DFT results

Compound, System, Theory, Remark, Result
aqueous cleavage of the Si-O bond of Si(OH)3-OC2H5 (a cluster model of deposited SiO2) by OH⁻, "3 additional explicit H₂O, etchant at 1 mol L⁻¹, associative reaction path", ωB97M-V/SMD//B3LYP-D4, this method missed its lab check, "relative Gibbs energy of the pre-reactive complex (25 °C, separated reactants as zero) -9.2 kJ/mol; ΔG‡(TS1) vs. separated reactants (Si–O formation, 25 °C) 39.1 kJ/mol; Gibbs free energy of the intermediate (adduct) relative to the separated reactants at 25 °C 11.6 kJ/mol; Gibbs free energy of TS2 (Si–O bond cleavage) relative to the separated reactants at 25 °C 35.3 kJ/mol; G(product complex) − G(separated reactants) at 25 °C -13.1 kJ/mol"
cleavage of the Si–H bond in the SiGe cluster model SiH(GeH3)(OH)-H by aqueous F⁻, "3 additional explicit H₂O, etchant at 1 mol L⁻¹, associative reaction path", LC-ωPBE-D3(BJ)/SMD//B3LYP-D4, this method missed its lab check, "relative Gibbs energy of the pre-reactive complex (25 °C, separated reactants as zero) 15.2 kJ/mol; Gibbs energy change from the separated reactants to the first intermediate (adduct) at 25 °C 36.7 kJ/mol; Gibbs free energy change at 25 °C from the separated reactants to the second intermediate, with the bond broken and a new group bonded to the central atom 87.3 kJ/mol; Gibbs free energy of TS3 (2 H transfers) relative to the separated reactants at 25 °C 89.8 kJ/mol; G(product complex) − G(separated reactants) at 25 °C -35.9 kJ/mol"
"breaking of the In-O bond in a cluster model of In2O3, In(OH)F(H2O)-OIn(OH)2(H2O), by HF with H3O⁺ participation in the aqueous phase", "route starting with metal binding of the new group, in 1 M pre-associated etchant with 3 extra explicit solvent waters", ωB97M-V/C-PCM//B3LYP-D4, "this method missed its lab check; includes the metal's uptake of water; the metal may hold too few waters; forms with a further bridge, which can be much lower, were left out", "relative Gibbs energy of the pre-reactive complex (25 °C, separated reactants as zero) -174.0 kJ/mol; ΔG‡(TS1) vs. separated reactants (In–F formation, 25 °C) -138.9 kJ/mol; Gibbs free energy of the intermediate (bond intact, new non-water ligand on the metal) relative to the separated reactants at 25 °C -190.8 kJ/mol; G(product complex) − G(separated reactants) at 25 °C -152.2 kJ/mol"
HF/HCl-driven aqueous cleavage of the Si-N bond in the SiO_xN_y model cluster Si(OSiH3)(NH2)2-NHSiH3, "3 extra explicit H2O, [preassociated etchant] = 1 M, associative mechanism", r2SCAN-D4/SMD//B3LYP-D4, this method missed its lab check, "relative Gibbs energy of the pre-reactive complex (25 °C, separated reactants as zero) -31.4 kJ/mol; ΔG_TS1 vs. isolated reactants (Si–F bond making plus 4 H transfers, T = 25 °C) -10.8 kJ/mol; Gibbs energy change from the separated reactants to the first intermediate (adduct) at 25 °C -91.8 kJ/mol; ΔG of TS2 vs. separated reactants (Si–O formation, 25 °C) -61.4 kJ/mol; relative free energy at 25 °C of the adduct formed as the second intermediate, with the sum of the isolated reactants set to zero -95.5 kJ/mol; Gibbs free energy of TS3 (3 H transfers) relative to the separated reactants at 25 °C -75.9 kJ/mol"
the aqueous cleavage of the Ti-N bond of Ti(NH2)3-NHTi(NH2)3 (a cluster model of a nitrogen-rich nitride of Ti) by acid hydrolysis with H3O⁺, "3 further explicit waters, etchant at 1 mol/L, hydrolysis", ωB97M-V/C-PCM//B3LYP-D4, "this method missed its lab check; includes the metal's uptake of water; the metal may hold too few waters; forms with a further bridge, which can be much lower, were left out", "relative Gibbs energy of the pre-reactive complex (25 °C, separated reactants as zero) -501.0 kJ/mol; relative Gibbs free energy of the Ti–N cleavage TS at 25 °C (separated reactants = 0) -451.8 kJ/mol; G(product complex) − G(separated reactants) at 25 °C -483.3 kJ/mol"
water-phase oxidation of Si-H in the SiGe model cluster Si(GeH3)3-H by H2O2 with the F⁻ anion, "3 extra waters included explicitly, relative to the preassociated etchant at 1 M, multistep oxidation path", r2SCAN-D4/SMD//B3LYP-D4, this method missed its lab check, "relative Gibbs energy of the pre-reactive complex (25 °C, separated reactants as zero) 24.8 kJ/mol; ΔG‡(TS1) vs. separated reactants (Si–F formation, 25 °C) 60.9 kJ/mol; Gibbs free energy of the intermediate (adduct) relative to the separated reactants at 25 °C 49.8 kJ/mol; Gibbs free energy of TS2 (H–O formation, Si–H and O–O cleavage, H transfer) relative to the separated reactants at 25 °C 87.9 kJ/mol; G(product complex) − G(separated reactants) at 25 °C -383.3 kJ/mol"
Si–N bond cleavage in Si(CH3)(OH)2-NHSiH3 (SiCN cluster model) by two HF molecules in aqueous solution, "3 extra explicit H2O, [preassociated etchant] = 1 M, associative mechanism", ωB97M-V/SMD//B3LYP-D4, this method missed its lab check, "relative Gibbs energy of the pre-reactive complex (25 °C, separated reactants as zero) 19.8 kJ/mol; ΔG‡(TS1) vs. separated reactants (Si–F formation, 25 °C) 38.9 kJ/mol; Gibbs free energy of the intermediate (adduct) relative to the separated reactants at 25 °C -0.4 kJ/mol; Gibbs free energy of TS2 (Si–N bond cleavage) relative to the separated reactants at 25 °C 3.5 kJ/mol; G(product complex) − G(separated reactants) at 25 °C -43.4 kJ/mol"
cleavage of the Si–O bond in the Hf silicate model cluster SiF3-OHf(OH)3 by aqueous HF in the presence of H3O⁺, "3 extra explicit H2O, [preassociated etchant] = 1 M, associative mechanism", ωB97M-V/SMD//B3LYP-D4, "this method missed its lab check; includes the metal's uptake of water; the metal may hold too few waters; forms with a further bridge, which can be much lower, were left out", "relative Gibbs energy of the pre-reactive complex (25 °C, separated reactants as zero) -84.1 kJ/mol; ΔG‡(TS1) vs. separated reactants (Si–F formation, 25 °C) -59.8 kJ/mol; Gibbs energy change from the separated reactants to the first intermediate (adduct) at 25 °C -96.4 kJ/mol; Gibbs energy ΔG at 25 °C of transition state 2 (2 hydrogen transfers) referenced to infinitely separated reactants -59.3 kJ/mol; relative free energy at 25 °C of the adduct formed as the second intermediate, with the sum of the isolated reactants set to zero -72.4 kJ/mol; TS3 free energy referenced to the free reactants (Si-O bond making, 25 °C) -62.7 kJ/mol"
"breaking of the Cd-Te bond in a cluster model of CdTe, Cd(OH)(H2O)2-TeH, on reaction with H3PO4 in the aqueous phase", "3 added explicit waters, c(etchant) = 1 mol/L, via initial addition of the new group to the metal", LC-ωPBE-D3(BJ)/SMD//B3LYP-D4, this method missed its lab check; a structure keeps a stray imaginary mode; includes the metal's uptake of water; the metal may hold too few waters, "relative Gibbs energy of the pre-reactive complex (25 °C, separated reactants as zero) -44.7 kJ/mol; ΔG‡(TS1) vs. separated reactants (Cd–O formation, 25 °C) -37.1 kJ/mol; Gibbs free energy of the intermediate (bond intact, new non-water ligand on the metal) relative to the separated reactants at 25 °C -59.0 kJ/mol; relative Gibbs free energy of transition state 2 vs. separated reactants, Cd–O bond forming and Cd–Te bond breaking, at 25 °C -2.9 kJ/mol; G(product complex) − G(separated reactants) at 25 °C -9.8 kJ/mol"
"Si-C scission of Si(OH)3-C6H5 by OH⁻ in water, modelling a low-k film before or after plasma exposure", "3 additional explicit H₂O, etchant at 1 mol L⁻¹, associative reaction path", PBE0-D3(BJ)/SMD//B3LYP-D4, this method missed its lab check, "relative Gibbs energy of the pre-reactive complex (25 °C, separated reactants as zero) -14.1 kJ/mol; ΔG‡(TS1) vs. separated reactants (Si–O formation, 25 °C) 41.8 kJ/mol; Gibbs free energy of the intermediate (adduct) relative to the separated reactants at 25 °C 25.2 kJ/mol; free energy of the second transition state (Si–C bond breaking and hydrogen transfer) relative to the isolated reactants at 25 °C 107.2 kJ/mol; G(product complex) − G(separated reactants) at 25 °C -103.0 kJ/mol"
the aqueous cleavage of the Si-O bond of SiF3-OSi(OH)3 (a cluster model of SiO2) by OH⁻, "no further explicit waters, etchant at 1 mol/L, associative path", r2SCAN-D4/SMD//B3LYP-D4, "this method missed its lab check; with so few waters the separated reactants lie too high, so the etchant seems too reactive", "relative Gibbs energy of the pre-reactive complex (25 °C, separated reactants as zero) -70.1 kJ/mol; relative Gibbs energy of TS1 (Si-O bond forming and H transfer, 25 °C, separated reactants taken as zero) -64.5 kJ/mol; Gibbs free energy of the intermediate (adduct) relative to the separated reactants at 25 °C -136.8 kJ/mol; ΔG(TS2, Si–O cleavage + H transfer) vs. separated reactants at 25 °C -54.3 kJ/mol; G(product complex) − G(separated reactants) at 25 °C -101.0 kJ/mol"
neutral Hf–O bond hydrolysis in Hf(OH)3–OHf(OH)3 (HfO2 cluster model) in water, "no additional explicit waters, 1 M etchant, hydrolysis path", ωB97M-V/SMD//B3LYP-D4, "this method missed its lab check; includes the metal's uptake of water; the metal may hold too few waters; forms with a further bridge, which can be much lower, were left out", "relative Gibbs energy of the pre-reactive complex (25 °C, separated reactants as zero) -18.7 kJ/mol; relative Gibbs free energy of the Hf–O cleavage TS at 25 °C (separated reactants = 0) 34.0 kJ/mol; G(product complex) − G(separated reactants) at 25 °C 32.9 kJ/mol"
aqueous cleavage of the Si-Sb bond of SiH2(OH)-SbH2 (a cluster model of antimony-doped silicon) by water (helped by NH3), "3 additional explicit H₂O, etchant at 1 mol L⁻¹, associative reaction path", r2SCAN-D4/SMD//B3LYP-D4, this method missed its lab check, "relative Gibbs energy of the pre-reactive complex (25 °C, separated reactants as zero) 3.8 kJ/mol; relative Gibbs energy of TS1 (Si-O bond forming and H transfer, 25 °C, separated reactants taken as zero) 41.0 kJ/mol; Gibbs energy change from the separated reactants to the first intermediate (adduct) at 25 °C 38.0 kJ/mol; Gibbs free energy of TS2 (Si–Sb bond cleavage) relative to the separated reactants at 25 °C 45.5 kJ/mol; Gibbs free energy change at 25 °C from the separated reactants to the second intermediate, with the bond broken and a new group bonded to the central atom -14.2 kJ/mol; Gibbs free energy of TS3 (H transfer) relative to the separated reactants at 25 °C -0.8 kJ/mol"
aqueous oxidation of the Si-Si bond of Si(SiH3)2F-SiH3 (a silicon cluster model) by H2O2 with F⁻, "3 extra waters included explicitly, relative to the preassociated etchant at 1 M, multistep oxidation path", PBE0-D3(BJ)/SMD//B3LYP-D4, this method missed its lab check, "relative Gibbs energy of the pre-reactive complex (25 °C, separated reactants as zero) 8.3 kJ/mol; relative Gibbs energy of TS1 (Si-O bond forming and H transfer, 25 °C, separated reactants taken as zero) 30.0 kJ/mol; Gibbs free energy of the intermediate (adduct) relative to the separated reactants at 25 °C 27.1 kJ/mol; ΔG(isolated reactants → TS2) at 25 °C (Si-O formation, Si-Si and O-O cleavage and 2 H transfers in TS2) 35.6 kJ/mol; G(product complex) − G(separated reactants) at 25 °C -490.9 kJ/mol"
Hf–O bond cleavage in Hf(OH)3-OHf(OH)3 (a cluster model of HfO2) by OH⁻ in aqueous solution, "extra explicit H2O: 6, etchant: 1 mol/L, reaction type: hydrolysis", ωB97M-V/C-PCM//B3LYP-D4, "this method missed its lab check; includes the metal's uptake of water; the metal may hold too few waters; forms with a further bridge, which can be much lower, were left out", "relative Gibbs energy of the pre-reactive complex (25 °C, separated reactants as zero) -209.2 kJ/mol; relative Gibbs free energy of the Hf–O cleavage TS at 25 °C (separated reactants = 0) -167.3 kJ/mol; G(product complex) − G(separated reactants) at 25 °C -190.6 kJ/mol"
the aqueous cleavage of the Ti-O bond of Ti(OH)3-OTi(OH)3 (a cluster model of TiO2) by HF2⁻, "6 further explicit waters, etchant at 1 mol/L, a path on which the metal first binds the new group", PBE0-D3(BJ)/SMD//B3LYP-D4, "this method missed its lab check; includes the metal's uptake of water; the metal may hold too few waters; forms with a further bridge, which can be much lower, were left out", "relative Gibbs energy of the pre-reactive complex (25 °C, separated reactants as zero) 7.6 kJ/mol; ΔG‡(TS1) vs. separated reactants (Ti–F formation, 25 °C) 3.3 kJ/mol; relative Gibbs energy of intermediate 1 (bond intact, new group other than H2O on the metal center, 25 °C, separated reactants = 0) -19.0 kJ/mol; ΔG of TS2 vs. separated reactants (Ti–F formation, 25 °C) -13.5 kJ/mol; relative free energy of the bond-intact second intermediate bearing a new non-aqua ligand on the metal (25 °C, sum of isolated reactants set to zero) -40.4 kJ/mol; free energy of the third transition state (Ti-O bond breaking) with respect to the isolated reactants at 25 °C -2.1 kJ/mol"